r2SCAN run on an extra Mo atom in amorphous Na2Si2O5, charge +1, mean over cells' lowest sites (remark: this method missed its lab check; a learned potential made the glass) finished: distance from Mo to its nearest atom = 2.04 Å